First-principles data

a-Al2O3 with OH (reconstructed) + 0.9 HCl nm⁻², recoil ejection of Cl from the surface, kick along the outward normal to the Cl atom, which has 1 Cl-Al bond to the surface and lies 0.34 Å below the highest atom, 1.11 nm² cell at 0 K, one trajectory after a recoil of 6.255 eV by r2SCAN molecular dynamics (remark: a learned potential made the glass) -> spin moment inside the atomic spheres of the chlorine at 8.8 fs 0.00 μ_B, spin moment inside the atomic spheres of the chlorine at 19.3 fs 0.00 μ_B, spin moment inside the atomic spheres of the chlorine at 29.8 fs 0.00 μ_B, spin moment inside the atomic spheres of the chlorine at 41.8 fs 0.00 μ_B, spin moment inside the atomic spheres of the chlorine at 55.3 fs 0.00 μ_B
one-layer MoS2 bearing 2.9 added Cl atoms per nm², recoil ejection of Cl from the surface, kick along the outward normal to the Cl atom, which has 1 Cl-Mo bond to the surface and is outermost, 1.40 nm² cell at 0 K, one trajectory after a recoil of 3.439 eV by r2SCAN molecular dynamics -> spin moment inside the atomic spheres of the chlorine at 14 fs 0.02 μ_B, spin moment inside the atomic spheres of the chlorine at 27.08 fs 0.11 μ_B, spin moment inside the atomic spheres of the chlorine at 47.06 fs 0.27 μ_B, spin moment inside the atomic spheres of the chlorine at 71.87 fs 0.42 μ_B